Simulation summary

[DFT (LDA)] BaSrZr2O6 (Amm2), ε_[001] = -2.4%, uniaxial: computed smallest direct gap = 3.221 eV
[SevenNet-l3i5 (machine-learned potential)] Sn3N4 (I-43d): lowest optical phonon at the zone centre (negative if imaginary) = 79.01 cm⁻¹